{"formula": "GaPOS3", "sg": "P1", "case": "-2.4% uniaxial strain along [001]", "xc": "r2SCAN meta-GGA", "remark": "without LO-TO splitting", "highest Γ-point phonon frequency [cm^-1]": 973}
{"formula": "ordered Hg0.375Zn0.625S0.625Se0.375", "sg": "P3m1", "xc": "Stillinger-Weber (force field)", "minimum optical phonon frequency ω_min at the Γ point (imaginary modes negative) [cm^-1]": 23.23}
{"formula": "In6BiPt3", "sg": "Cm", "xc": "HSE06 hybrid DFT", "remark": "doubtful: the cell and its end members may not have kept one structure", "E_mix (ref. In3Bi2 and In3Pt2, both P-3m1) [meV atom⁻¹]": 94.35}
{"formula": "KLiPtF6", "sg": "P312", "xc": "DFT (PBEsol)", "remark": "doubtful", "conduction-band effective mass [m0]": 6.98}
{"formula": "ScCuOSe", "sg": "P4/nmm", "xc": "DFT (PBEsol)", "Hill-averaged shear modulus G_H [GPa]": 40.33, "Young's modulus E in the Hill approximation [GPa]": 106.9, "C11 [GPa]": 199.4, "C12 [GPa]": 70.93, "C13 [GPa]": 62.33}
{"formula": "NbMoRuNi", "sg": "P-1", "xc": "DFT (PBEsol)", "atomic volume [Å^3/atom]": 14.0}
{"formula": "KIBr2", "sg": "P63/mmc", "xc": "DFT (PBEsol)", "average electronic part of the relative permittivity": 3.041, "direction-averaged n(0)": 1.744, "n_e − n_o": 0.682}
{"formula": "HfZrTaCu", "sg": "I4/mmm", "xc": "HSE06 hybrid DFT", "bulk modulus [GPa]": 133}